First-principles data

Q: What does HSEsol give for Ca3Ag3As2P in P-62m (remark: doubtful: it includes the strain energy of another functional's geometry)?
A: The energy of mixing from CaAgAs and CaAgP in the P-62m structure is 6.238 meV/atom.